1. CuCdAlS$_3$ [C222], carriers: holes: HSE06 with spin-orbit coupling where it matters, at 300 K m*$_{DOS}$,h (HSE06) 3.12 mₑ
2. Tl$_2$SnP$_2$S$_6$ [P-3m1]: HSE06 with spin-orbit coupling where it matters, at 300 K m*$_{DOS}$,h (HSE06) 2.06 mₑ, density of states effective mass for electrons m$_{de}$ with the HSE06 hybrid functional 0.29 mₑ
3. chalcopyrite CuAlS$_2$: HSE06 with spin-orbit coupling where it matters, at 300 K m*$_{DOS}$,h (HSE06) 1.17 mₑ
4. TiSn2O4 [P42/mbc]: HSE06 with spin-orbit coupling where it matters, at 300 K m*$_{DOS}$,h (HSE06) 3.03 mₑ
5. BaCaTi$_2$O$_6$ [Amm2]: HSE06 with spin-orbit coupling where it matters, at 300 K m*$_{DOS}$,h (HSE06) 3.10 mₑ
6. chalcopyrite MgSnAs$_2$: HSE06 with spin-orbit coupling where it matters, at 300 K m*$_{DOS}$,h (HSE06) 0.46 mₑ
7. HgInAsSe [R3m]: HSE06 with spin-orbit coupling where it matters, at 300 K m*$_{DOS}$,h (HSE06) 0.31 mₑ